DFT results

r2SCAN+rVV10 gives AlSc3Si2 (space group Immm, orthorhombic) a density of 3.24 g cm⁻³, a signed distance to the hull of all other phases (positive above) of 41 meV per atom, an E_coh per atom of 5.07 eV atom⁻¹ and a total density of states (TDOS) at EF of 0.55 per eV per atom.
HSE predicts that Ag3S4Sb (space group Pmn21, orthorhombic) has a computed smallest valence-to-conduction band separation at the same k-point of 1.33 eV, a computed Eg^SOC of 1.32 eV, a density of 4.83 g cm⁻³ and a signed distance to the hull of all other phases (positive above) of -9 meV per atom.
r2SCAN+rVV10 gives TiWRe (space group Cmcm) a cell volume per atom of 15.2 A^3/atom.
r²SCAN predicts that AlNi6Zn5 (space group P2/m, monoclinic) has a cell volume per atom of 11.6 A^3/atom.
r²SCAN gives Ga6NbZr (space group P4/mmm, tetragonal) a magnetization M of 0.00 μ_B/atom.
r2SCAN+rVV10 gives La5Li4O12Sr3 (space group Pm, monoclinic) a cell volume per atom of 13.7 A^3/atom.
r²SCAN predicts that the neutral oxygen vacancy (V_O) in Co5O8 (space group F-43m, cubic) (O-rich) has a ΔEf of 2.49 eV.
the study of a defect (r2SCAN, against HSE06's band edges) predicts that vanadium on the zinc site in wurtzite-derived N4WZn3 has a defect formation energy (DFE) with EF at the center of the band gap, under defect-favoring growth conditions of 1.22 eV.
r²SCAN predicts that the neutral oxygen vacancy (Vac_O) in CdO3V (space group Pnma, orthorhombic) (O-rich) has a ΔEf of 4.10 eV.
r2SCAN+rVV10 predicts that Ag2CuSr3 (space group Cmcm, orthorhombic) has a formation enthalpy of -0.17 eV atom⁻¹.
HSE gives AsInSeZn (space group R3m, rhombohedral) a hole Fermi surface complexity factor (HSE06) of 1.4, a hole mass mh along the lowest-mass direction with the HSE06 hybrid functional of 0.19 m_e, a mh* in the heaviest direction (HSE06) of 2.07 m_e, a min[E_VB1(k) − E_VB2(k)] for the top two valence bands near the VBM (HSE06) of 0.19 eV, an assured hole Fermi surface complexity factor (HSE06) of 1.4 and an assured hole DOS mass mdh calculated with the HSE06 hybrid functional of 0.35 m_e.
r²SCAN gives Li2Se4SnSr (space group I-42m, tetragonal) a density of 4.32 g cm⁻³, a signed distance to the hull of all other phases (positive above) of -8 meV per atom and an E_coh per atom of 3.61 eV atom⁻¹.